Calculations on SiF2I2* ⟶ SiF2I* + I* on the Si-terminated ZrSi2(021) surface (c < a < b) with harmonic transition-state theory on RPBE//rev-vdW-DF2 (remark: the saddle has no imaginary mode on a rigid slab; the saddle is mainly another motion than the bond's breaking; the reactant is unbound in this method, so this means little) yield a log10 of the forward rate constant in s⁻¹ at 200 °C of 10.3, a log10 of the forward rate constant in s⁻¹ at 300 °C of 10.6 and a log10 of the forward rate constant in s⁻¹ at 400 °C of 10.9.
With r2SCAN+rVV10, we obtain for a surface O atom (bonded to 3 Zn, and to In of the adsorbate; level with the adsorbate-free surface's top heavy atom; one of 2 alike) beside the adsorbed product of the step O-H* + O-InMe2* → (O)2InMe* + CH4 (earlier: InMe3 binds at O-H and loses Me as CH4) on hydroxylated w-ZnO(0001) with a bridging OH coverage of 5.6 nm⁻² (surface coverage 0.92 nm⁻²) (remark: the slab has an unscreened polarization field; the product may have lower forms) a shortest O–Zn bond of 2.03 Å, a largest bond length d(O–Zn) of 2.20 Å and an O(surface)-In(adsorbate) bond distance of 2.08 Å.
With r2SCAN meta-GGA, we obtain for an O atom (bonded to 1 In and 2 Ga; to 1 In, 1 Ga and 1 Zn without the defect; 3.06 Å from the defect) at interstitial H (charge -1; as a hydroxyl; nearest metals Zn at 2.4 Å, Zn at 2.4 Å, Zn at 2.5 Å, Zn at 2.8 Å and In at 2.9 Å) in amorphous In-Ga-Zn oxide (In:Ga:Zn = 1:1:2) (remark: such values missed their lab check; a learned potential made the glass; it may ionize in a larger cell; metals trap two of the electrons, and in HSE06 such forms are almost never as stable as charge +1; includes a lasting rearrangement of the glass) a ¹⁷O NMR quadrupolar coupling parameter C_Q of 4.76 MHz and a η (EFG) of 0.76.
With HSE06 hybrid DFT, we obtain for V_C near the nitrided SiO2/4H-SiC interface on the polar faces (0.8 Å into the 4H-SiC from interface 2, the C face, (000-1), of 4H-SiC against nitrided SiO2, at a site bonded to 1 O + 3 Si) (remark: one site in one model; the defect moves or rebonds away from this site; this method missed its lab check) an effective Hubbard correlation energy U of the defect at charge +1 of -0.21 eV.
Calculations on an In atom (with a share of the trapped electrons; neighbours O at 2.09, 2.13, 2.24 and 2.31 Å; nearest metal Ga at 2.95 Å; 2.21 Å from the defect) at an O vacancy holding one H (charge -1; as H on metal; the missing O was bonded to 4 In; nearest metals In at 2.1 Å, In at 2.2 Å, In at 2.3 Å, In at 2.4 Å and Ga at 2.7 Å) in non-crystalline In-Ga oxide of metal composition In:Ga = 2:1 with LAK on r2SCAN geometries (remark: such values missed their lab check, which had only other elements; a learned potential made the glass; it may ionize in a larger cell; metals trap two of the electrons, and in HSE06 such forms are almost never as stable as charge +1) yield a quadrupole coupling constant C_Q of ¹¹⁵In of 98 MHz and a η (EFG) of 0.74.
With r2SCAN meta-GGA, we obtain for the C_O-H complex near the amorphous Al2O3/bixbyite In2O3(001) interface (located in bixbyite-type In2O3 at a distance of 2.5 Å from interface 1) (remark: one site in one model; includes a wider rearrangement of the stack; the passivant doesn't stay bonded at the defect; its depth differs with its charge; not checked against measurements) a detachment energy of hydrogen as a free atom, with the charge state staying at +4 of 1.90 eV and a detachment energy of hydrogen as a free atom, with the charge state staying at +3 of 3.98 eV.
With harmonic transition-state theory on r2SCAN+rVV10//rev-vdW-DF2, we obtain for the reaction SiCl4* → SiCl3* + Cl* on Ni/Si-terminated NiSi(111) precovered with 0.6 iPr-dad per nm² (1.54 nm² cell, iPr-dad: 1,4-diisopropyl-1,4-diazabutadiene) (remark: the same calculation in rev-vdW-DF2 missed its lab check on clean surfaces' barriers; the saddle is mainly another motion than the bond's breaking; may be too fast, as any rise to the separated fragments isn't counted) a log10 of the forward rate constant in s⁻¹ at 200 °C of 7.7, a log10 of the forward rate constant in s⁻¹ at 300 °C of 8.5, a log10 of the forward rate constant in s⁻¹ at 400 °C of 9.1 and a decadic logarithm of the reactive sticking coefficient at 300 °C in the absence of blocking by the layer of -3.0.
Calculations on a Si atom (in C3H9Si; bonded to 3 C, and to O of the surface) of the adsorbed product of the step SiMe3(NMe2) → SiMe3* + NMe2* on α-quartz SiO2(0001) with Si–O–Si bridges closing the surface and no hydroxyls (surface coverage 0.70 nm⁻²) with r2SCAN on r2SCAN+rVV10 geometries (remark: the product may have lower forms) yield a Bader charge on Si in the ground state of 2.91 e, a final-state Bader charge of Si, including the core-hole charge of 2.21 e and an increase in the adsorbate's Bader electron population with the core hole (an overestimate of the charge transfer) of 0.20.
Calculations on a Zn atom (bonded to 3 O; to 4 O without the defect; 1.68 Å from the defect) at an O vacancy (charge 0; the missing O was bonded to 1 In, 1 Ga and 1 Zn; nearest metals Ga at 1.7 Å, Zn at 1.7 Å, In at 2.2 Å, In at 3.0 Å and Zn at 3.3 Å) in amorphous oxide with a metal composition of In:Ga:Zn = 2:1:3 with r2SCAN meta-GGA (remark: such values missed their lab check; a learned potential made the glass) yield a ⁶⁷Zn C_Q of -11.0 MHz and a η (EFG) of 0.39.
With PBEsol ΔSCF on HSE06 geometries, we obtain for a Si atom (bonded to 3 Si at 2.35 to 2.50 Å; 2.0 Å from the defect's centre; 7.6 Å into the Si0.75Ge0.25 from the other interface) at a Si vacancy (charge -1; spin moment 1 μB; 7.6 Å into the Si0.75Ge0.25 from the interface) in a stack of pseudomorphic Si0.75Ge0.25/Si(001) (remark: atoms' shifts narrowly missed their lab check; one small model of the interface; the frozen core made Si's shifts 12% too large in test molecules) an initial-state term of ΔEB(Si 2p) relative to the same atom in the defect-free model of 0.17 eV.
With RPBE//r2SCAN+rVV10, we obtain for the removal of one surface atom as AuF(g) on initially bare Au(100), after adsorbing 11.9 F per nm² (1.34 nm² cell) (remark: not checked against measurements; a rebuilt layer, which a real surface needn't reach; an upper bound) a minimum removal energy over the sites sampled, any ligands coming from the surface of 0.93 eV.
With HSE06 hybrid DFT, we obtain for interstitial Ta in MgZn3Se4 (P-43m) (an ordered alloy) (remark: a lower state may be missing; spin-orbit coupling matters here, and is left out; less sure for a partly filled d or f shell; the host's gap may be too narrow; this method missed its lab check) a (3+/2+) triple donor level above the valence band of 0.54 eV, a (3+/2+) triple donor level below the conduction band of 2.10 eV, a (2+/+) double donor level above the valence band of 2.08 eV and a (2+/+) double donor level below the conduction band of 0.56 eV.
Calculations on a Zn atom (bonded to 3 O; to 4 O without the defect; 1.51 Å from the defect) at an O vacancy (charge 0; the missing O was bonded to 4 Zn; nearest metals Zn at 1.5 Å, Zn at 1.8 Å, Zn at 1.9 Å, Zn at 2.5 Å and Zn at 3.3 Å) in amorphous Ga-Zn oxide (Ga:Zn = 1:5) with r2SCAN meta-GGA (remark: such values missed their lab check; a learned potential made the glass) yield a ⁶⁷Zn C_Q of -16.1 MHz and a η (EFG) of 0.28.
Calculations on Sb substituting for Si at the tetragonal WSi2(110)/N-terminated TiN(111) coincidence interface (substituting on the most compressed Si site, one solute atom per 0.71 nm², matched at 4:9 surface cells, rotated by 0.2°, TiN strained by 1.2% and 0.4%) with r2SCAN meta-GGA (remark: not checked against measurements; an idealized interface, with no sites tried inside the TiN) yield a solute segregation energy, referenced to a substitutional site in bulk WSi2 (negative values favour segregation) of 0.74 eV.
Calculations on the fluorine recoil atom in aluminium fluoride (α-AlF3 structure, struck atom bonded to 2 Al, 176-atom cell, T = 0 K, recoil about 3° off [11-20] and 39° off the nearest bond vector, passing 0.2 Å from the F atom 4.8 Å ahead) with r2SCAN molecular dynamics (remark: not checked against measurements; from the kinematics of one head-on collision with a free atom) yield a minimum hydrogen ion kinetic energy to reach the recoil threshold for any stable defect of 113 eV, a minimum helium ion kinetic energy to reach the recoil threshold for any stable defect of 37.6 eV, a minimum boron ion kinetic energy to reach the recoil threshold for any stable defect of 23.4 eV, a minimum fluorine ion kinetic energy to reach the recoil threshold for any stable defect of 21.6 eV, a minimum argon ion kinetic energy to reach the recoil threshold for any stable defect of 24.7 eV and a minimum arsenic ion kinetic energy to reach the recoil threshold for any stable defect of 33.5 eV.
Calculations on an N atom (in C6H18N3Sn; bonded to 2 C and Sn) of the adsorbed product of the step O-H* + Sn(NMe2)4 → O-Sn(NMe2)3* + HNMe2 on hydroxylated m-HfO2(-111) slab with 2.3 singly coordinated and 2.3 bridge-bonded OH groups per nm² of surface (surface coverage 0.76 nm⁻²) with PBEsol ΔSCF on r2SCAN+rVV10 geometries (remark: not checked against measurements; the product may have lower forms) yield a N 1s BE shift vs. N bonded to 2 C and Sn in Sn(NMe2)4(g) of -0.47 eV.
With ωB97M-V/SMD//B3LYP-D4, we obtain for the oxidative attack of peracetic acid on the Si–Sn bond of Si(OH)3–SnH3 (a cluster mimicking SiGeSn) in aqueous medium (3 additional explicit water molecules, 1 M etchant, single-step oxidation, alternative to the lowest pathway found) (remark: this method missed its lab check) a maximum Gibbs energy rise from the reactants or any minimum to a later transition state at 25 °C of 73.9 kJ/mol.
Calculations on the C_O-Y_Zr associate in ordered Hf0.5Zr0.5O2 (No. 7) (polar orthorhombic phase, Hf and Zr in alternate (001) planes, charge +1, on the O site with 2 Zr at 2.04 to 2.16 Å and 1 Hf at 2.13 Å, atom: C with 2 O at 1.49 to 1.50 Å, 2 Hf at 2.11 to 2.33 Å and 1 Y at 2.60 Å, part of the defect) with PBEsol ΔSCF on r2SCAN geometries (remark: such values missed their lab check) yield a C 1s XPS chemical shift vs. C on the O site (q = -2) of 4.99 eV.
With r2SCAN meta-GGA, we obtain for an O atom (bonded to 3 Ga; 3.12 Å from the defect) at an O vacancy holding one H (charge -1; as H on metal; the missing O was bonded to 3 Ga; nearest metals Ga at 1.8 Å, Ga at 1.8 Å, Ga at 2.5 Å, Ga at 3.4 Å and Ga at 3.7 Å) in non-crystalline Ga-Zn oxide of metal composition Ga:Zn = 5:1 (remark: not checked against measurements; a learned potential made the glass; metals trap two of the electrons; without the cell's charged background, about 0.2 eV higher per unit of positive charge; with the core hole its sign may differ) an initial-state chemical shift of the O 1s binding energy from its mean in the defect-free film of 0.38 eV and an initial-state ΔBE(O 1s) vs. the same atom without the defect of -0.58 eV.
Calculations on Be on Al's site next to Ge on Al's site in wurtzite AlN (P63mc) (charge +1, spin 1/2, about C1 symmetry, nucleus: Ge with 4 N at 1.87 to 1.88 Å, part of the defect, 3.75 Å from the atom with the most spin) with PBEsol on HSE06 geometries yield a local spin population from Voronoi analysis of 0.000 electrons.
Calculations on an O atom (bonded to 3 In and 1 Zn; 2.88 Å from the defect) at interstitial H (charge +1; as a hydroxyl; nearest metals Zn at 2.5 Å, In at 2.6 Å, In at 2.6 Å, In at 3.3 Å and Zn at 3.4 Å) in amorphous In-Ga-Zn oxide (In:Ga:Zn = 4:1:1) with r2SCAN meta-GGA (remark: not checked against measurements; a learned potential made the glass; without the cell's charged background, about 0.2 eV higher per unit of positive charge; with the core hole its sign may differ) yield an initial-state chemical shift of the O 1s binding energy from its mean in the defect-free film of -0.42 eV and an initial-state ΔBE(O 1s) vs. the same atom without the defect of 0.20 eV.
With DD-r2SCAN, we obtain for a C_Al center in α-aluminum oxide (No. 167) (net magnetization 1 μB (q = -2), 2 μB (q = -3)) (remark: one charge is never the lowest (negative U); the spin is unsure; such values missed their lab check) a vertical emission energy for recombination of a conduction band electron with the defect in charge state -2 of 1.21 eV, an E_abs for electron photoemission to the conduction band from q = -3 (vertical) of 4.87 eV, an Eem^vert (h⁺ capture, initial q = -3) of 5.28 eV and a Franck-Condon photoionization energy for hole release from charge -2 of 8.94 eV.
With HSE06 ΔSCF on r2SCAN geometries, we obtain for an O atom (neighbours Ga at 1.81 Å (which has 4 O), Zn at 1.93 Å (4 O), Zn at 1.98 Å (5 O); 3.11 Å from the defect) at an O vacancy holding one H (charge -1; as H on metal; the missing O was bonded to 2 Ga and 1 Zn; nearest metals Zn at 1.7 Å, Ga at 1.9 Å, Zn at 2.5 Å, Zn at 3.0 Å and Ga at 3.1 Å) in non-crystalline Ga-Zn oxide of metal composition Ga:Zn = 1:1 (remark: not checked against measurements; a learned potential made the glass; metals trap two of the electrons; includes a lasting rearrangement of the glass; without the cell's charged background, about 0.2 eV higher per unit of positive charge) an O 1s binding energy relative to the average for oxygen in the defect-free film of -0.67 eV.
With r2SCAN-D4//ωB97X-D3(BJ), we obtain for gaseous Mo(CH3CH(CH3)O)Br3 (remark: the singlet is spin-contaminated, so the true gap may be twice this) a singlet energy relative to the triplet of 39.4 kJ/mol.
With DD-r2SCAN + one-dimensional multiphonon theory with HSE06 coupling, we obtain for Y on Ge's site in rutile GeO2 (P42/mnm) (net spin 2 μB at charge +1 and 1 μB at charge 0) (remark: from an extrapolated curve; such values missed their lab check badly, and real capture can be far faster) a direct multiphonon hole capture cross-section at 300 K, charge state 0 of 7.9e-15 cm².
Calculations on a free-standing wurtzite (P6_3mc) GaN(0001) slab with 7 cation layers (2×2 slab, 3 OH⁻ on the positive face and 3 H⁺ on the negative face, 1 Y on the Ga sublattice of the middle layers per 35 Å² cell) with one-shot HSE06 on r2SCAN+rVV10 orbitals and geometries (remark: not checked against measurements; sensitive to the arrangement of H; the k-mesh can miss a band edge) yield an IP of the P+ surface of 5.72 eV, an ionization energy of the negative polar surface of 4.87 eV, an Eea (positively polarised face) of 2.64 eV, an electron affinity χ of the negatively poled surface of 1.79 eV and a calculated band gap Eg (counting any surface states) of 3.08 eV.
Calculations on an O atom (bonded to 1 In and 3 Zn; 2.72 Å from the defect) at an O vacancy holding one H (charge +1; as H on metal; the missing O was bonded to 3 In; nearest metals In at 1.9 Å, In at 2.3 Å, In at 2.6 Å, Zn at 3.3 Å and Zn at 3.3 Å) in non-crystalline In-Zn oxide of metal composition In:Zn = 1:1 with r2SCAN meta-GGA (remark: not checked against measurements; a learned potential made the glass; includes a lasting rearrangement of the glass; without the cell's charged background, about 0.2 eV higher per unit of positive charge; with the core hole its sign may differ) yield an initial-state chemical shift of the O 1s binding energy from its mean in the defect-free film of 0.36 eV and an initial-state ΔBE(O 1s) vs. the same atom without the defect of -0.14 eV.
Calculations on aqueous-phase scission of the tin–oxygen bond in Sn(OH)3-OSn(OH)3 (a molecular model for SnO2) by H2SO4 (explicit solvation by 3 extra waters, 1 molar etchant in preassociated form, bond from metal to entering group formed first) with ωB97M-V/C-PCM//B3LYP-D4 (remark: this method missed its lab check; includes the metal's uptake of water; the metal may hold too few waters; forms with a further bridge, which can be much lower, were left out) yield a ΔG_TS1 relative to the sum of the isolated reactants (Sn–O bond making, T = 25 °C) of -93.2 kJ/mol and a product-complex free energy at 25 °C, referenced to the free reactants of -112.0 kJ/mol.
With ωB97X-D3(BJ), we obtain for gaseous PtBrF5 an electric dipole magnitude of 6.27 D.
Calculations on the aqueous conversion of [Mg(NO3)(OH)(H2O)4] (octahedral, singlet, ligand bound by 1 O) to [Mg(NO3)(OH)(H2O)3] (octahedral, singlet, ligand bound by 2 O) (balanced by liquid water; ligand, in any protonation state: nitrate) with r2SCAN-D4/SMD//B3LYP-D4 with no outer waters (remark: not checked against measurements) yield a standard ΔG at 25 °C of -1.5 kJ/mol.
With r2SCAN+rVV10, we obtain for the reaction H2S → SH* + H* (dissociative adsorption) on rutile-TiO2(110), adsorbate-free (surface cell area 1.15 nm²) (remark: this method missed its lab check on barriers; sensitive to the slab's thickness) an activation energy from the adsorbed state of 0.12 eV, an ETS − E(separated reactants) of -0.69 eV and a ΔE‡_rev of 0.32 eV.
With r2SCAN meta-GGA, we obtain for a Zn atom (bonded to 3 O and 1 H; to 4 O without the defect; 1.67 Å from the defect) at an O vacancy holding one H (charge -1; as H on metal; the missing O was bonded to 2 In and 2 Zn; nearest metals Zn at 2.1 Å, Zn at 2.2 Å, In at 2.5 Å, In at 2.5 Å and In at 3.2 Å) in non-crystalline In-Zn oxide of metal composition In:Zn = 2:1 (remark: not checked against measurements; a learned potential made the glass; the structure isn't a minimum in HSE06; it may ionize in a larger cell; metals trap two of the electrons, and in HSE06 such forms are almost never as stable as charge +1; includes a lasting rearrangement of the glass; without the cell's charged background, about 0.2 eV higher per unit of positive charge; with the core hole its sign may differ) an initial-state chemical shift of the Zn 1s binding energy from its mean in the defect-free film of 0.51 eV and an initial-state ΔBE(Zn 1s) vs. the same atom without the defect of 0.49 eV.